PBE0-D3(BJ)//ωB97X-D3(BJ) run on gas-phase dissociative electron attachment e⁻ + InCl(NEt2) → In(NEt2) + Cl⁻ (remark: not checked against measurements) finished: 0 K thermochemical limit for the reaction = -0.99 eV